| Formula | System | Theory | Remark | Surface reaction energy ΔE, each adsorbate in its own cell [eV] |
|---|---|---|---|---|
| transfer of one CH₃CH(CH₂)CH₃ group from adsorbed Al(CH₃CH(CH₂)CH₃)2(acac) to the Al/Co-terminated CoAl(110) surface to leave adsorbed Al(CH₃CH(CH₂)CH₃)(acac) | acac: acetylacetonate | RPBE//rev-vdW-DF2 | this method puts whole depositions too far uphill; the program warned about an electronic state | -0.65 |